First-principles data

formula  symmetry  system  method  remark  result
a free-standing (101) film of 5 cation layers cut from tetragonal (P42/nmc) HfO2  -  indexed on a 3.6 × 3.6 × 5.2 Å cell, with 6 H2O taken up on each face per 45 Å² cell  r²SCAN+rVV10  this method missed its lab check  surface energy (mean of both faces, relative to the crystal and free H2O at 0 K) -0.86 J/m²; energy change from the bare film (per H2O taken up, negative if favorable) -1.125 eV
α-quartz SiO2  P3221  pair made of the O vacancy and a Sn atom occupying a Si lattice site, net spin 1 μB at charge +1 and 0 μB at charge 0  HISS  one charge is never the lowest (negative U); this method missed its lab check  transition level above valence band (+1/0) 2.47 eV; transition level below conduction band (+1/0) 6.50 eV
F at an interstitial site in low-density amorphous InGaZnO4, ρ = 5.53 g cm⁻³  -  charge -1, as a fluoride ion, with F bonded to Zn at 2.02 Å, In at 2.31 Å  r²SCAN  a learned potential made the glass  highest harmonic wavenumber of the defect's atoms, with the host held 345 cm-1; Bader charge of that F -0.81 e
anatase TiO2  I41/amd  Cu atom occupying a Ti lattice site, charge -2, spin 1/2, about C2v symmetry, nucleus: Cu with 6 O at 1.95 to 2.32 Å, part of the defect and with the most spin  HSE  -  net spin on the atom (in its Voronoi cell) 0.785 electrons; net s spin on the atom (in its PAW sphere) 0.007 electrons; net p spin on the atom (in its PAW sphere) -0.001 electrons; net d spin on the atom (in its PAW sphere) 0.785 electrons
zinc-blende ZnSe  F-43m  Mg on Zn's site, neutral  PBEsol (partly with r²SCAN force constants) + T-matrix and Boltzmann transport  the same calculation in r2SCAN missed its lab check  threshold defect concentration (lowering the lattice thermal conductivity at 300 K by 10%) 1.2e+20 cm⁻³
gas-phase dissociative ionization e⁻ + GeMe3Br → GeMe3 + Br⁺ + 2 e⁻  -  -  r²SCAN-D4//ωB97X-D3(BJ)  not checked against measurements  thermochemical threshold energy at 0 K 15.67 eV
amorphous silicon oxycarbide with 9% C and no H (modelled as Si42C10O64)  -  one triplet O2 molecule, at one cell's bottleneck, in a ring of 7 Si and 7 O atoms, centred 2.36 Å from the nearest atom of the undisturbed glass, closest contact O to O 2.48 Å  rev-vdW-DF2 on r²SCAN+rVV10 geometries  not checked against measurements; the glass is a bond-switching model; the search can miss sites where the gas takes an electron or reacts  barrier to permeation (highest point of the easiest path through the glass, relative to the free gas) 0.62 eV; barrier to diffusion (highest point of the easiest path through the glass, relative to the lowest site) 0.88 eV
surface reaction C6H6(ads) → cyclo[CCHCHCHCHCH](ads) + H(ads) on Mo(111)  -  -  optB88-vdW//rev-vdW-DF2  the same calculation in rev-vdW-DF2 missed its lab check  activation barrier from the adsorbed reactant 0.98 eV; energy of the transition state relative to the gas-phase reactant -0.81 eV